Simulation summary

According to DFT-r2SCAN, orthorhombic LiBi3 (No. 47) has a volume of 29 Å³ per atom.

At the DFT-r2SCAN level, tetragonal Li2YScC2 (No. 115) shows a volume of 14 Å³ per atom.